Computed values

[r²SCAN] Pb3Zn2S5 (space group C2/m): effective mass of electrons = 0.23 m_e
[LDA] MgZn3Ag2F10 (space group Cm): effective mass of electrons = 0.46 m_e
[HISS] BaCaCdAs2 (space group Cmc21): effective mass of electrons = 0.33 m_e
[r2SCAN+D3(BJ)-ATM] CaLa2ZrO6 (space group R-3) (remark: doubtful): effective mass of electrons = 2.72 m_e
[r2SCAN+D3(BJ)] CdI2 (space group P-3m1), sheet, 4 layers: effective mass of electrons = 0.47 m_e
[r²SCAN] Zn2Cd2STe3 (space group Cmm2): effective mass of electrons = 0.11 m_e
[LDA] TeP2O6Cl2 (space group P-3): effective mass of electrons = 2.11 m_e
[r2SCAN+D3(BJ)] InSe (space group Cmcm): effective mass of electrons = 0.12 m_e [expt.: InSe (phase not stated): electron mass 0.143 m_e]